Computed values

When B on Mo's site in 3R-MoS2 in R3m is calculated with hybrid DFT (HSE06) (remark: not checked against measurements), the acceptor level (−1/0) above Ev is 0.23 eV, the acceptor level (−1/0) below Ec is 1.11 eV, the double acceptor level (−2/−1) above Ev is 0.86 eV and the double acceptor level (−2/−1) below Ec is 0.47 eV.